compound, space group, case, method, remark, result
HfSiO4, No. 141, "oxygen vacancy (VO), charge -3, spin 1/2, about Cs symmetry, nucleus: O with 1 Si at 1.77 Å and 2 Hf at 2.09 to 2.20 Å, 3.76 Å from the atom with the most spin", r2SCAN on HSE06 geometries, the state is in doubt, quadrupole coupling eQVzz/h of ¹⁷O -2.86 MHz; net spin on the atom (in its Voronoi cell) 0.015 electrons
bare Cu(111), -, "reaction Hf(OtBu)4 → Hf(OtBu)3* + OtBu* (Hf(OtBu)4 = tetrakis(tert-butoxo)hafnium) at a full inhibitor layer of 3-hexyne (bound by hexyne → C6H9* + ½ H2; 2.7 per nm²), less one molecule per cell,, 1.48 nm² cell", r2SCAN+rVV10, "the inhibitors move aside, over an unknown barrier", reacting Hf-O distance at the transition state 3.69 Å; reacting O-Cu distance at the transition state 1.93 Å
Y-doped polar orthorhombic HfO2 (Pca2₁) with Y on 6.25% of cation sites and charge-compensating vacancies on 1.56% of O sites, -, "stress-free, one quasi-random Hf30Y2O63 cell, single domain, axis 1 the long one and 3 along the polarization as counted from fluorite", HSE, not checked against measurements, piezoelectric constant e33 -1.20 C/m²; piezoelectric constant e31 -1.62 C/m²; piezoelectric constant e32 -1.33 C/m²; piezoelectric constant e15 -0.27 C/m²; piezoelectric constant e24 0.51 C/m²
Zn, P63/mmc, "inclusion of four cubically stacked layers on (0001), both faces together", RPBE on r2SCAN geometries, not checked against measurements, fault energy 179 mJ/m²
alpha-Al2O3, R-3c, "N on O's site next to N on O's site, charge +1, spin 1/2, about C1 symmetry, nucleus: Al with 5 O at 1.84 to 1.99 Å and 1 N at 1.93 Å, 1.93 Å from the atom with the most spin", DD-PBE0 on HSE06 geometries, -, net spin on the atom (in its Voronoi cell) 0.001 electrons
layered hexagonal (held flat) ZnO with Sr on 16.7% of the cation sites, -, "stress-free, one quasi-random Zn40Sr8O48 cell", r²SCAN, not checked against measurements, energy relative to the wurtzite phase 136.3 meV per formula unit
CuBi, No. 51, "r2SCAN structure, axes b < a < c", LAK + Boltzmann transport with a constant relaxation time, "the same calculation in r2SCAN missed its lab check on Hall coefficients for a constant mean free path; without dispersion, so weakly bound layers or chains may lie too far apart; so anisotropic that a polycrystal's value can lie far from the mean", ordinary weak-field Hall coefficient at 295 K (negative if electron-like) (field along a) 3.01 ×10⁻¹⁰ m³/C; ordinary weak-field Hall coefficient at 295 K (negative if electron-like) (field along b) -8.32 ×10⁻¹⁰ m³/C; ordinary weak-field Hall coefficient at 295 K (negative if electron-like) (field along c) 0.648 ×10⁻¹⁰ m³/C; ordinary weak-field Hall coefficient at 295 K (negative if electron-like) (averaged over directions) -1.55 ×10⁻¹⁰ m³/C
Ti, P63/mmc, "randomly placed interstitial H atoms, 6.2 per 100 lattice sites", r2SCAN on PBEsol geometries, -, rough share of the projected density of states at the Fermi level (on Ti) 100 %; rough share of the projected density of states at the Fermi level (on H) 0.0 %
aqueous [Cr(NH3)5(H2O)]³⁺, -, "octahedral, quartet", ωB97M-V/SMD//B3LYP-D4 with no outer waters, -, lowest Wiberg bond order from Cr to ammonia 0.38; highest Wiberg bond order from Cr to ammonia 0.42; Wiberg bond order from Cr to water 0.30
OH⁻-induced Ge–Ge cleavage of GeH2(GeH3)-GeH3 in water (cluster model for Ge), -, "3 further explicit waters, etchant at 1 mol/L, direct path with no adduct", DLPNO-CCSD(T)/CBS//B3LYP-D4 plus ωB97M-V/SMD solvation, this method missed its lab check; the change with temperature is unreliable; ωB97M-V's barriers for Ge and SiGe are far above those from measured etch rates, "log10 of the Eyring rate per bond in s⁻¹ (80 °C, 1 mol/L of etchant) -5.2"
"amorphous multicomponent oxide with In, Ga and Zn cations in a mole ratio of 1:1:4", -, "Zn atom (bonded to 3 O and 1 H; to 4 O without the defect; 2.02 Å from the defect) at an O vacancy holding one H (charge +1; as H on metal; the missing O was bonded to 4 Zn; nearest metals Zn at 2.0 Å, Zn at 2.0 Å, Zn at 2.0 Å, Zn at 3.0 Å and Zn at 3.4 Å)", r²SCAN, such values missed their lab check; a learned potential made the glass, quadrupole coupling C_Q of ⁶⁷Zn 37.6 MHz; field-gradient asymmetry η 0.72
LiRuIn2, No. 225, -, RPBE + Boltzmann transport, the same calculation in r2SCAN missed its lab check, "electron mean free path at 295 K, as ρλ over the phonon-limited resistivity 8.67 nm; current-weighted electron mean free path at 295 K 9.39 nm"
amorphous In-Ga-O with In:Ga = 2:1, -, "O atom (bonded to 2 In and 1 Ga; 3.82 Å from the defect) at an O vacancy (charge 0; the missing O was bonded to 1 In and 2 Ga; nearest metals In at 1.7 Å, Ga at 1.8 Å, Ga at 2.5 Å, Ga at 3.3 Å and In at 3.4 Å)", LAK on r2SCAN geometries, such values missed their lab check; a learned potential made the glass; includes a lasting rearrangement of the glass, quadrupole coupling C_Q of ¹⁷O 5.29 MHz
"bcc Mo bicrystal containing interstitial O at an asymmetric Σ75 boundary, (3 -4 0)∥(2 -11 10), misoriented by 52.2°", -, "site ranked 135 of 142 from the most stable by a learned potential, 0.67 solute atoms per nm²", GGA-PBEsol, not checked against measurements, segregation energy from its most stable site in bulk Mo (negative if bound) -0.08 eV
amorphous phase of SiO2, -, "reaction Si-O + HF → Si-F + H-O of one molecule with one Si-O bond, at the bond with the lowest transition state found", r2SCAN on r2SCAN+rVV10 geometries, "barely checked against measurements; a learned potential made the glass; probably about 0.2 eV too low, to judge by coupled cluster on molecules", activation barrier (from the molecule's lowest state beside the bond) 0.89 eV
the Σ3 (11 11 -1)/(115)[1-10] asymmetric tilt grain boundary in fcc Rh, -, -, r²SCAN, this method missed its lab check; may include another fault beside the boundary, grain boundary energy 0.951 J/m²; excess volume per area 0.17 Å
WCl2 + F channel of gas-phase WFCl2 dissociation, -, -, ωB97M-V//ωB97X-D3(BJ), not checked against measurements; a ground state's spin is unsure, bond dissociation energy at 0 K 5.75 eV
"bare WC(0001), ending in W", -, "reaction Hf(NMe2)4 → C8H23HfN4* + H* (by C-H scission; Hf(NMe2)4 = tetrakis(dimethylamido)hafnium), 0.88 nm² cell, gas at 10 Pa", transition-state theory on optB88-vdW//r2SCAN+rVV10, r2SCAN+rVV10 missed its lab check on sticking probabilities; crowded by its periodic images, "log10 of the net rate per site in s⁻¹, ignoring competing reactions (150 °C) 4.1; log10 of the net rate per site in s⁻¹, ignoring competing reactions (250 °C) 4.1; log10 of the net rate per site in s⁻¹, ignoring competing reactions (350 °C) 4.0; log10 of the net rate per site in s⁻¹, ignoring competing reactions (450 °C) 4.0"
clean C54-TiSi2(001) surface, -, "bis(cyclopentadienyl)dimethylhafnium adsorbed, 1.57 nm² cell, gas at 10 Pa", transition-state theory on r2SCAN+rVV10, "not checked against measurements; a lower, reacted state exists; the slab has a lower form", "log10 of the equilibrium fractional coverage by the intact molecule, ignoring reactions (250 °C) -0.7"
Ge(001)-(2×1):H, -, "reaction H* + H* → H2(g) (recombinative desorption; both atoms leave one Ge atom) with both atoms from the first of two neighbouring top atoms that aren't dimerised (GeH-H and GeH-H), 2.56 nm² cell", transition-state theory on rev-vdW-DF2//r2SCAN+rVV10, r2SCAN+rVV10 missed its lab check on barriers, log10 of the rate constant of crossing the barrier in s⁻¹ (300 °C) 1.1; log10 of the rate constant of crossing the barrier in s⁻¹ (400 °C) 3.0; log10 of the rate constant of crossing the barrier in s⁻¹ (500 °C) 4.4
Pt(CH2CHCH2)* dissociation into Pt* and CH2CHCH2* on Si-terminated PtSi(011) (b < a < c setting), -, -, rev-vdW-DF2, this method missed its lab check, activation barrier from the adsorbed reactant 0.50 eV
Rh-for-Ti substitution in amorphous Ti47N33O20, -, mean over sites, r²SCAN, not checked against measurements; a learned potential made the glass; some hops don't start from their lowest state; sites were chosen for an easy hop of the host's atom, binding energy to a neighbouring Ti vacancy (positive if they attract) -0.36 eV; barrier to hop into a neighbouring Ti vacancy 0.65 eV; activation energy of the vacancy hop relative to Ti's own (barrier difference less binding) 0.08 eV
gaseous Mg(OH)2, -, name: dihydroxomagnesium, ωB97X-D3(BJ), -, Hirshfeld charge on the Mg atom 0.78 e; Hirshfeld charge on each hydroxo ligand -0.39 e
"Al-doped, O-deficient anatase TiO2 (2 Al_Ti + 1 V_O in 12 f.u.)", -, "lowest arrangement found, stress-free", DFT-LDA, the same calculation in r2SCAN+rVV10 missed its lab check; these methods wrongly put other TiO2 phases below rutile, energy relative to the rutile phase -40.9 meV per formula unit